DFT results

With r²SCAN, we obtain for the (001) surface of Na<sub>12</sub>Nb<sub>4</sub>O<sub>15</sub>(O<sub>2</sub>) (space group P1) a surface formation energy of 0.80 J m⁻².